First-principles data

With r2SCAN, we obtain for Ar_i diffusion in orthorhombic Ni2Si (Pnma, orthorhombic) (at rest Ar takes a site of Si and pushes that atom out, at the highest saddle for diffusion in three dimensions, Ar next to 4 Ni and 2 Si, host Si displaced off the lattice sites) (remark: rough, from a coarse k-mesh) a defect relaxation volume of 29.7 Å3. Calculations on an Al_Hf-Al_Hf pair in baddeleyite-type HfO2 (charge -1, spin 1/2, about C1 symmetry, nucleus: Hf with 7 O at 2.09 to 2.24 Å, 3.38 Å from the atom with the most spin) with HSE06 (remark: this charge is never the stable one; the isotropic part lacks core polarization) yield a smallest-magnitude principal value of the ¹⁷⁷Hf hyperfine tensor of -4.20 MHz, a ¹⁷⁷Hf principal hyperfine coupling constant (middle by magnitude) of -4.34 MHz and a ¹⁷⁷Hf HFC principal value A_ii (greatest in magnitude) of -4.81 MHz. With r2SCAN, we obtain for a Ga atom (with a share of the trapped electrons; neighbours O at 1.87, 1.92 and 1.92 Å; nearest metal In at 2.72 Å; 1.68 Å from the defect) at an O vacancy (charge 0; the missing O was bonded to 2 In and 1 Ga; nearest metals Ga at 1.7 Å, In at 1.9 Å, In at 2.4 Å, In at 3.0 Å and Ga at 3.1 Å) in In-Ga-O in the amorphous phase (In:Ga at. ratio 2:1) (remark: not checked against measurements; a learned potential made the glass; with the core hole its sign may differ) an initial-state chemical shift of the Ga 1s binding energy from its mean in the defect-free film of 0.14 eV and a defect-induced initial-state shift in the Ga 1s binding energy of the same atom of 0.10 eV. With rev-vdW-DF2, we obtain for CO2* dissociating to CO* + O* on Al/Cu-terminated θ-CuAl2(101) (remark: the surface itself rearranges) a breaking O-C bond distance at the TS of 1.42 angstrom, an imaginary frequency of the transition state (magnitude, rigid slab) of 90 cm-1, a total net Bader charge of the adsorbed species in the TS geometry of -1.28 e and a ZPE(TS) − ZPE(reactant state) of -0.03 eV.